{"compound": "aluminum monosulfide", "space_group": "I4/mcm, no. 140", "system": "at 2 GPa", "method": "DFT-LDA", "remark": "doubtful", "density of states N(E) averaged over approximately EF ± 0.2 eV [states/eV per atom]": 0.062}